Calculations on Si3C (space group R3m, #160) (under uniaxial strain of -3% in the [0001] direction, other dimensions fixed) with GFN1-xTB (tight binding) (remark: doubtful: it relaxed to a cell whose proportions differ from the given one's by over 8%) yield a density of states N(E) averaged over approximately EF ± 0.2 eV of 0.089 states/eV per atom, a strain energy per atom of 12.74 meV per atom and a tension-positive uniaxial stress of -8.657 GPa.
Calculations on PdFe5 (space group P-6m2, #187) (constrained to the PdNi5 lattice) with revPBE yield a density of states N(E) averaged over approximately EF ± 0.2 eV of 1.144 states/eV per atom, a degree of spin polarisation around EF of -73.18 % and a maximum spin magnetic moment on a single atom of 2.687 μ_B.
With DFT (PBE), we obtain for bcc columbium (at p = 8 GPa) a density of states N(E) averaged over approximately EF ± 0.2 eV of 1.479 states/eV per atom and a mean magnitude of the group velocity on the Fermi surface of 5.740 10⁵ m/s.
Calculations on B2 ZrRu (space group Pm-3m, #221) with r2SCAN meta-GGA yield a density of states N(E) averaged over approximately EF ± 0.2 eV of 0.258 states/eV per atom and a mean magnitude of the group velocity on the Fermi surface of 7.451 10⁵ m/s.